DFT results

Q: What does DFT (PBE) give for the (11-20) surface of Al2PAs in R3m (6.0 Å film)?
A: The valence band maximum below the vacuum level is 5.4 eV.

Task: estimate the HSE06@PBE result for a (1 0 0)-oriented surface of rubidium trisulfide in Cmc2_1 (7.6 Å film).
Answer: valence band maximum below the vacuum level 5.0 eV

Task: estimate the hybrid DFT (HSE06) result for a (11-20)-oriented surface of α-lithium aluminate in R-3m (12.7 Å film).
Answer: valence band maximum below the vacuum level 7.0 eV

Q: What does r2SCAN+rVV10 give for a 2D form of ordered In0.5Ga0.5Se in P-3m1 (2 layers)?
A: The valence band maximum below the vacuum level is 5.7 eV.